Calculated properties

Compound; Space group; Case; Functional; Remark; Result
K3TaSe3Te; Cmc21; -; HSE06 hybrid DFT; -; formation enthalpy -1.2 eV atom⁻¹
AuCu5P; P4/mmm; -; DFT (PBEsol); -; D(E) averaged from about 0.2 eV below to about 0.2 eV above E_F 0.375 states/eV per atom
Ruddlesden-Popper Ba2ZrO4; I4/mmm; -; HSEsol; -; "optical absorption threshold at 10 per micron 5.561 eV; reflectivity at 589 nm 11.28 %; n at 589 nm 2.012; extinction coefficient κ (λ = 589 nm) 0.000; n at 193 nm 2.781; extinction coefficient κ (λ = 193 nm) 0.718"
monoclinic strontium superoxide; C2/c; -; DFT (PBEsol); -; formation enthalpy -1.1 eV atom⁻¹
orthorhombic BaCa3S4; Cmmm; -; r2SCAN meta-GGA; -; bulk modulus 56 GPa
hexagonal Cr3GaC2; P6_3/mmc; -; r2SCAN meta-GGA; -; "D(E) averaged from about 0.4 eV below to about 0.4 eV above E_F 0.448 states/eV per atom; degree of spin polarisation around E_F 44.31 %; arithmetic mean of the Voigt and Reuss shear moduli 112.3 GPa; modulus of elasticity (Hill average) 279.1 GPa; elastic modulus C11 347.2 GPa; elastic modulus C12 117.3 GPa"
Si2CO6; C2; +1.5% biaxial strain in the (001) plane; GW (G0W0 from PBEsol); -; theoretical lowest direct bandgap 9.224 eV
tetragonal Pt2Cu3; I4/mmm; using the Au2Cu3 cell parameters; r2SCAN meta-GGA; -; D(E) averaged from about 0.2 eV below to about 0.2 eV above E_F 0.458 states/eV per atom
tetragonal Pb3SnTi2O9; P4/mmm; at p = 1.5 GPa; HSE06 hybrid DFT; -; theoretical lowest direct bandgap 2.940 eV
tetragonal ZrMoNi2Ge4; P4mm; -; SevenNet-l3i5 (machine-learned potential); "doubtful: it relaxed to a cell whose proportions differ from the given one's by over 8%; without LO-TO splitting"; highest Γ-point phonon frequency 275 cm-1
monoclinic Hf4Zn2Sn5; P2/m; -; HISS; -; D(E) averaged from about 0.4 eV below to about 0.4 eV above E_F 0.432 states/eV per atom
TaMn4Al3; P4/mmm; -; DFT (PBEsol); doubtful: the cell is unstable against strain in DFT; "elastic modulus C44 99.33 GPa; isotropic Poisson ratio (VRH) 0.302; longitudinal acoustic velocity (polycrystalline average) 6.112 km s⁻¹; polycrystalline transverse sound velocity 3.255 km s⁻¹; Θ_D (elastic) 462.6 K"